DFT results

Formula  Symmetry  Functional  Remark  Net moment [μB/atom]
Mn2CoNi  No. 123  DFT-PBE  -  2.21
Sr2CrO4  No. 69  DFT-PBEsol  not the ground state; doubtful: it relaxed to a cell whose proportions differ from the given one's by over 8%  0.00
Co2CuAl3  C2/m  DFT-PBEsol  -  0.17
antiperovskite MnFe3N  -  TPSS  -  2.18